DFT results

trigonal Al6Te2Se3S (#156), +2% (0001) biaxial strain; rev-vdW-DF2; hole mass (harmonic mean over directions): 0.369 m_e; energy relative to the unstrained cell: 6.252 meV/atom; mean in-plane stress, positive in tension: 1.878 GPa
monoclinic FeBiNa2O4 (#10); r2SCAN (remark: doubtful); hole mass (harmonic mean over directions): 0.853 m_e
AlGa3O6 (R3), +3% biaxial strain in the (0001) plane; LDA; hole mass (harmonic mean over directions): 1.588 m_e
monoclinic ordered CsK0.5Rb0.5S3 (#8); LDA; hole mass (harmonic mean over directions): 2.935 m_e